DFT results

Formula & System & Theory & Remark & Result \\
\hline
β-Si$_{3}$N$_{4}$ (0001) surface with NH$_{2}$ and NH densities of 6.0 and 6.0 nm⁻², respectively & reaction N-H* + VO(OiPr)3 → N-VO(OiPr)2* + iPrOH (first ligand exchange), 1.50 nm² simulation cell & transition-state theory on ωB97M-V//r2SCAN+rVV10 & r2SCAN+rVV10 missed its lab check on barriers & log10 k$_{ads}$→TS (k in s⁻¹) at 100 °C -1.8; log10 k$_{ads}$→TS (k in s⁻¹) at 200 °C 1.2; log10 k$_{ads}$→TS (k in s⁻¹) at 300 °C 3.2; log10 k$_{ads}$→TS (k in s⁻¹) at 400 °C 4.5 \\
In solute at the Σ3 (112)[1-10] STGB in fcc Rh & areal solute density 1/0.71 nm⁻² & r2SCAN meta-GGA & only its sign was checked against measurements & Rice-Wang change in work of separation per solute atom, solute left in its as-cleaved position (negative if embrittling) -0.56 eV; change in the Griffith work of interfacial separation due to the solute (solute left at the site where cleavage finds it) -0.13 J/m2 \\